DFT results

Neutral Se on the Te site (site 5 of 6) in MgZn7Se2Te6 [No. 1] (32-atom simulation cell) was studied in HSE06, where its mean radial displacement of the defect's first coordination shell (positive outward) equals -0.146 angstrom and its maximum displacement of a host atom from its unrelaxed position equals 0.155 angstrom. Si substituting for As (site 2 of 2) in monoclinic As2Se3 [P21/c] (1 in 16) was studied in HSE06+D3(BJ), where its calculated maximum gap around the Fermi energy equals 1.048 eV and its calculated energy of the lowest unoccupied state relative to the highest occupied state equals 0.000 eV. In experiments on undoped As2Se3 (P21/c), the band gap is 2.1 eV (crystalline).